DFT results

monoclinic Ga3PTe3 [Cm, no. 8]
functional: r2SCAN+rVV10
bulk modulus B: 47 GPa

hexagonal ferric selenite [P6_3/m, no. 176]
functional: r2SCAN+U
Bader partial charge averaged over Fe sites: 2.00 e
Bader partial charge averaged over Se sites: 2.13 e
Bader partial charge averaged over O sites: -1.15 e

hexagonal ZnMgSc [P-62m, no. 189]
functional: r²SCAN
nearest-neighbour bond length d(Mg–Zn): 2.67 Å
nearest-neighbour bond length d(Sc–Zn): 2.92 Å

orthorhombic AuMg2Sc [Cmcm, no. 63]
functional: r²SCAN
size of the Mg NMR quadrupolar coupling CQ: 4.43 MHz
highest pure quadrupole resonance frequency of magnesium: 1.32 MHz

monoclinic NbK2I8 [C2/m, no. 12]
functional: r2SCAN+rVV10
size of the Nb NMR quadrupolar coupling CQ: 24.4 MHz
highest pure quadrupole resonance frequency of niobium: 3.82 MHz

K3Ca(AsO4)2 [C2/m]
functional: r²SCAN
net magnetization: 0.07 μB per atom

tetragonal Al5GaTi4 [P4/m, no. 83]
functional: r²SCAN
nearest-neighbour bond length d(Ti–Al): 2.69 Å
shortest Al–Al distance: 2.71 Å
nearest-neighbour bond length d(Ga–Al): 2.78 Å

monoclinic C6H6BrCuNO4 [P2_1/c, no. 14]
functional: r2SCAN+rVV10 shifted to the HSE06 gap
refractive index at 589 nm approximately along c*: 1.71
refractive index at 589 nm for light polarized along b: 1.72
n(589 nm) at 9° from the a axis: 1.95

triclinic Cu2BaSiSeS3 [P1, no. 1]
functional: r2SCAN + spin-orbit coupling
valence-band spin-splitting energy: 0.00 meV
spin splitting ΔCB: 0.00 meV

tetragonal ZnPd7Ba2P3 [I-4m2, no. 119]
functional: r²SCAN
R at λ = 450 nm: 48 %
R at λ = 550 nm: 46 %
R at λ = 633 nm: 48 %
R at λ = 650 nm: 47 %

monoclinic InBe2NaF8 [C2/m, no. 12]
functional: r²SCAN
size of the Be NMR quadrupolar coupling CQ: 0.591 MHz
highest pure quadrupole resonance frequency of beryllium: 0.297 MHz
EFG Vzz (In): 2.86 ×10²¹ V/m²
quadrupole asymmetry parameter for indium: 0.77
size of the In NMR quadrupolar coupling CQ: 53.4 MHz
highest pure quadrupole resonance frequency of indium: 8.45 MHz

trigonal AgPtRhBa6 [P-31c, no. 163]
functional: r²SCAN
Ba 5d PDOS at EF (states/eV/Ba atom): 0.54
Rh 4d PDOS at EF (states/eV/Rh atom): 0.11
Pt 5d PDOS at EF (states/eV/Pt atom): 0.041
Ag 4d PDOS at EF (states/eV/Ag atom): 0.010